the interface of La0.5Bi0.5ScO3 with Ba0.5Sr0.5Hf0.25Sn0.75O3, (001) orientation, at the in-plane lattice constant of Ba0.5Sr0.5Hf0.25Sn0.75O3 was studied in a dielectric-dependent hybrid with spin–orbit coupling (remark: this method failed a lab check: barrier for electrons), where its conduction band discontinuity ΔE_c (positive if higher in Ba0.5Sr0.5Hf0.25Sn0.75O3) equals -0.357 eV.
the interface of BiAl0.75Lu0.25O3 with AgNbO3, (001) orientation, at the in-plane lattice constant of BiAl0.75Lu0.25O3 was studied in a dielectric-dependent hybrid with spin–orbit coupling (remark: this method failed a lab check: barrier for electrons), where its conduction band discontinuity ΔE_c (positive if higher in AgNbO3) equals -0.939 eV.
In0.6875Ga0.3125As/Cd0.0625Mg0.9375Se on Cd0.0625Mg0.9375Se(110) was studied in HSE06 with spin–orbit coupling (remark: this method failed a lab check: barrier for electrons), where its conduction band discontinuity ΔE_c (positive if higher in Cd0.0625Mg0.9375Se) equals 1.07 eV.
Within HSE06 with spin–orbit coupling, the interface of InP with In0.6875Ga0.3125As0.375P0.625, (001) orientation, at the in-plane lattice constant of InP is found to have a conduction band discontinuity ΔE_c (positive if higher in In0.6875Ga0.3125As0.375P0.625) of -0.119 eV, a valence band discontinuity ΔE_v (positive if higher in InP) of -0.228 eV, a calculated bandgap of InP of 1.38 eV and a calculated bandgap of In0.6875Ga0.3125As0.375P0.625 of 1.04 eV.
the interface of Ge with AlPSb (Sb content 37.5%), (110) orientation, at the in-plane lattice constant of Ge was studied in HSE06 with spin–orbit coupling (remark: this method failed a lab check: barrier for electrons), where its conduction band discontinuity ΔE_c (positive if higher in AlP0.625Sb0.375) equals -0.234 eV.
the interface of GaAs with In0.75Ga0.25As0.1875P0.8125, (001) orientation, at the in-plane lattice constant of GaAs was studied in HSE06 with spin–orbit coupling, where its conduction band discontinuity ΔE_c (positive if higher in In0.75Ga0.25As0.1875P0.8125) equals -0.140 eV, its valence band discontinuity ΔE_v (positive if higher in GaAs) equals 0.213 eV, its calculated bandgap of GaAs equals 1.30 eV and its calculated bandgap of In0.75Ga0.25As0.1875P0.8125 equals 1.38 eV.
the interface of AlGaSb (Al content 75%) with InAs0.75P0.0625Sb0.1875, (001) orientation, at the in-plane lattice constant of InAs0.625Sb0.375 was studied in HSE06 with spin–orbit coupling (remark: a layer has next to no gap), where its conduction band discontinuity ΔE_c (positive if higher in InAs0.75P0.0625Sb0.1875) equals -1.30 eV, its valence band discontinuity ΔE_v (positive if higher in Al0.75Ga0.25Sb) equals 0.106 eV, its calculated bandgap of Al0.75Ga0.25Sb equals 1.22 eV and its calculated bandgap of InAs0.75P0.0625Sb0.1875 equals 0.0308 eV.
Within HSE06 with spin–orbit coupling, the interface of GaAs with Al0.125Ga0.875As0.875P0.125, (001) orientation, at the in-plane lattice constant of GaAs is found to have a conduction band discontinuity ΔE_c (positive if higher in Al0.125Ga0.875As0.875P0.125) of 0.127 eV, a valence band discontinuity ΔE_v (positive if higher in GaAs) of 0.108 eV, a calculated bandgap of GaAs of 1.30 eV and a calculated bandgap of Al0.125Ga0.875As0.875P0.125 of 1.54 eV.
the interface of ZnSe with MgS, (001) orientation, at the in-plane lattice constant of ZnSe was studied in HSE06 with spin–orbit coupling, where its conduction band discontinuity ΔE_c (positive if higher in MgS) equals 0.579 eV, its valence band discontinuity ΔE_v (positive if higher in ZnSe) equals 1.64 eV, its calculated bandgap of ZnSe equals 2.32 eV and its calculated bandgap of MgS equals 4.54 eV.
In0.1875Al0.125Ga0.6875As/In0.75Al0.1875Ga0.0625As on InP(001) was studied in HSE06 with spin–orbit coupling, where its conduction band discontinuity ΔE_c (positive if higher in In0.75Al0.1875Ga0.0625As) equals -0.135 eV, its valence band discontinuity ΔE_v (positive if higher in In0.1875Al0.125Ga0.6875As) equals 0.0810 eV, its calculated bandgap of In0.1875Al0.125Ga0.6875As equals 0.819 eV and its calculated bandgap of In0.75Al0.1875Ga0.0625As equals 0.765 eV.
the interface of InGaP (In content 31.25%) with InAlAs (In content 12.5%), (001) orientation, at the in-plane lattice constant of GaAs was studied in HSE06 with spin–orbit coupling, where its conduction band discontinuity ΔE_c (positive if higher in In0.125Al0.875As) equals -0.0924 eV, its valence band discontinuity ΔE_v (positive if higher in In0.3125Ga0.6875P) equals 0.00109 eV, its calculated bandgap of In0.3125Ga0.6875P equals 1.96 eV and its calculated bandgap of In0.125Al0.875As equals 1.87 eV.
Within HSE06 with spin–orbit coupling, the interface of MgZnO (Mg content 37.5%) with ZnO, (10−10) orientation, at the in-plane lattice constant of Cd0.125Zn0.875O is found to have a conduction band discontinuity ΔE_c (positive if higher in ZnO) of -0.488 eV, a calculated bandgap of Mg0.375Zn0.625O of 3.21 eV and a calculated bandgap of ZnO of 2.40 eV.
Within HSE06 with spin–orbit coupling, In0.1875Al0.8125P0.4375Sb0.5625/InP on InP(001) is found to have a conduction band discontinuity ΔE_c (positive if higher in InP) of -0.529 eV, a valence band discontinuity ΔE_v (positive if higher in In0.1875Al0.8125P0.4375Sb0.5625) of 0.511 eV, a calculated bandgap of In0.1875Al0.8125P0.4375Sb0.5625 of 1.40 eV and a calculated bandgap of InP of 1.38 eV.
the interface of InGaAs (In content 68.75%) with InAlP (In content 81.25%), (001) orientation, at the in-plane lattice constant of InP was studied in HSE06 with spin–orbit coupling, where its conduction band discontinuity ΔE_c (positive if higher in In0.8125Al0.1875P) equals 0.659 eV, its valence band discontinuity ΔE_v (positive if higher in In0.6875Ga0.3125As) equals 0.539 eV, its calculated bandgap of In0.6875Ga0.3125As equals 0.477 eV and its calculated bandgap of In0.8125Al0.1875P equals 1.68 eV.
Within HSE06 with spin–orbit coupling, In0.3125Al0.6875Sb/InP0.1875Sb0.8125 on InP0.1875Sb0.8125(001) is found to have a conduction band discontinuity ΔE_c (positive if higher in InP0.1875Sb0.8125) of -0.870 eV, a valence band discontinuity ΔE_v (positive if higher in In0.3125Al0.6875Sb) of -0.106 eV, a calculated bandgap of In0.3125Al0.6875Sb of 1.10 eV and a calculated bandgap of InP0.1875Sb0.8125 of 0.124 eV.
Within HSE06 with spin–orbit coupling, the interface of Al0.3125Ga0.6875As0.5625P0.4375 with InAlP (In content 25%), (110) orientation, at the in-plane lattice constant of In0.25Al0.75P is found to have a conduction band discontinuity ΔE_c (positive if higher in In0.25Al0.75P) of -0.363 eV, a valence band discontinuity ΔE_v (positive if higher in Al0.3125Ga0.6875As0.5625P0.4375) of 0.546 eV, a calculated bandgap of Al0.3125Ga0.6875As0.5625P0.4375 of 2.02 eV and a calculated bandgap of In0.25Al0.75P of 2.21 eV.